Computed values

A Cl atom (bonded to Ta, and to Ti of the surface) of intact adsorbed TaCl5 on TiN(111) covered by 2/3 ML O + 1/3 ML OH, both on the N sites that continue the bulk lattice (areal coverage of 1.08 per square nanometer) was studied in r²SCAN ΔSCF on r²SCAN+rVV10 geometries (remark: its lab check passed, but had no case like this; an idealized termination; a bond of the surface opens), where its core-level Cl 2p3/2 binding energy (from the Fermi level, calibrated to one measured line) equals 199.58 eV.
Within PBEsol on HSE06 geometries, Fe on Ga's site with added H (charge +1; spin moment 5 μB; 1.6 Å into the amorphous InGaZnO4 from the interface; nearest its centre are Zn at 1.5 Å, O at 1.6 Å and O at 2.0 Å) in a stack of all-amorphous Al2O3-on-InGaZnO4 stack (remark: atoms' shifts narrowly missed their lab check; one small model of the interface) is found to have an initial-state Ga 2p binding-energy shift caused by the defect (one atom 3.9 Å from the defect's centre) of 0.33 eV, an initial-state O 1s binding-energy shift caused by the defect (one atom 4.0 Å from the defect's centre, the lower in value of 2 sorts there) of 0.07 eV, an initial-state O 1s binding-energy shift caused by the defect (one atom 4.0 Å from the defect's centre, the higher in value of 2 sorts there) of 0.30 eV, an initial-state O 1s binding-energy shift caused by the defect (one atom 4.4 Å from the defect's centre) of 0.22 eV and an initial-state Ga 2p binding-energy shift caused by the defect (one atom 4.9 Å from the defect's centre) of 0.29 eV.
Fe diffusion by exchange with a vacancy in ZrC (space group Fm-3m) (C sublattice, paired with V_C, rich limits at the elemental references or the onset of spontaneous vacancy formation, other compounds not considered) was studied in optB86b-vdW on r²SCAN geometries (remark: the same calculation in r2SCAN missed its lab check; diffusion in real samples may be far faster), where its activation energy of diffusion with equilibrium vacancies (Zr-rich) equals 1.82 eV and its activation energy of diffusion with equilibrium vacancies (C-rich) equals 3.00 eV.
Within PBE0-D3(BJ)//ωB97X-D3(BJ), the gas-phase dissociation Ge(OH)(iPr-amd) → Ge(OH) + iPr-amd (iPr-amd: N,N'-diisopropylacetamidinato) (remark: not checked against measurements) is found to have a bond dissociation energy at 0 K of 3.68 eV.
the silicon nitride wet-etch step in which water, aided by NH3, cleaves the Si-N bond of the model cluster Si(NHSiH3)2(NH2)-NHSiH3 in aqueous solution (3 added explicit waters, c(etchant) = 1 mol/L, along the associative path) was studied in PBE0-D3(BJ)/SMD//B3LYP-D4 (remark: this method missed its lab check; ωB97M-V's Si-N barriers are far below those from measured etch rates), where its Gibbs energy barrier at 25 °C (largest rise from the reactants or any minimum reached first) equals 60.2 kJ/mol and its log10 of the Eyring rate per bond in s⁻¹ (25 °C, 1 mol/L of etchant) equals 2.2.
Rh(CH2CHCH2)(CO)2* ⟶ Rh(CH2CCH2)(CO)2* + H* on a 7.6 nm⁻² I-precovered, Si-terminated RhSi(011) surface (MnP type, b < a < c) (slab cell with a surface area of 1.58 nm²) was studied in harmonic transition-state theory on optB88-vdW//rev-vdW-DF2 (remark: the same calculation in rev-vdW-DF2 missed its lab check on clean surfaces' barriers; an adsorbed state may be short-lived; may be too fast, as any rise to the separated fragments isn't counted), where its log10 of the forward rate constant in s⁻¹ (200 °C) equals -17.9, its log10 of the forward rate constant in s⁻¹ (300 °C) equals -12.5 and its log10 of the forward rate constant in s⁻¹ (400 °C) equals -8.7.
Hf(cyclo[C(CH2)CHCHCHCH]) adsorbed on Hf/N-terminated HfN(100) was studied in RPBE//rev-vdW-DF2 (remark: the same calculation in rev-vdW-DF2 missed its lab check), where its formation energy (against Hf(s), CH4(g) and H2(g)) equals 7.27 eV.
Within r²SCAN+rVV10, 4H-SiC(11-20), clean before adsorbing 3.7 S nm⁻² (1.07 nm² slab cell) (remark: from a provisional projection) is found to have a mean S-Si ICOHP (added S bonded to 1 C and 2 Si) of -3.35 eV, a mean S-Si bond order ICOBI (added S bonded to 1 C and 2 Si) of 0.60, a mean S-C ICOHP (added S bonded to 1 C and 2 Si) of -7.35 eV and a mean S-C bond order ICOBI (added S bonded to 1 C and 2 Si) of 0.98.
One impact of a neutral 25 eV Ar atom on amorphous InGaZnO4 with no surface termination (normal incidence, impact line 1.57 Å from a Ga atom 1.9 Å below the top and 1.76 Å from an O atom 2.2 Å below the top, slab at 0 K, at peak force on the projectile) was studied in r²SCAN molecular dynamics (remark: one trajectory, not a mean; a learned potential made the glass), where its force on the projectile equals 17.2 eV/Å, its distance from the projectile to the nearest Ga atom equals 1.82 Å, its depth of the projectile (below the host's highest atom, negative above it) equals 1.38 Å and its kinetic energy of the projectile equals 18.94 eV.
SiCl* on Mo3Si(110) (Si-terminated) with 11.8 O per nm² pre-adsorbed (slab cell with a surface area of 1.35 nm²) was studied in optB88-vdW//rev-vdW-DF2 (remark: the same calculation in rev-vdW-DF2 missed its lab check on clean surfaces; the surface itself rearranges; the layer rearranges into a higher form than its reference, and a lower one may exist; an adsorbed state may be short-lived; the layer has a lower arrangement that the search missed; the clean surface was searched harder than the layer), where its change in adsorption energy from the clean surface (positive if weaker) equals 0.87 eV.
Within HSE06, the Y_Zr-H_i associate in monoclinic ZrO2 (charge +1, spin 1/2, about C1 symmetry, nucleus: O with 2 Zr at 2.08 to 2.13 Å, 1 O at 2.31 Å and 1 Y at 2.47 Å, with the most spin) (remark: a lower, rearranged state exists) is found to have a principal ¹⁷O hyperfine value (smallest in size) of 25.0 MHz, a principal ¹⁷O hyperfine value (middle in size) of 26.7 MHz, a principal ¹⁷O hyperfine value (largest in size) of -222 MHz and a core-polarization part of the isotropic ¹⁷O hyperfine coupling of 71.1 MHz.
Within HSE06, the Hf_Al-Mg_Al associate in theta-Al2O3 (charge -1, spin 1/2, on the Al site with 6 O at a mean 1.93 Å and the Al site with 6 O at a mean 1.93 Å, about C1 symmetry, nucleus: Mg with 6 O at 1.97 to 2.19 Å, part of the defect, 3.15 Å from the atom with the most spin) is found to have a quadrupole coupling eQVzz/h of ²⁵Mg of 6.45 MHz, a field-gradient asymmetry η of 0.45 and a net spin on the atom (in its Voronoi cell) of 0.000 electrons.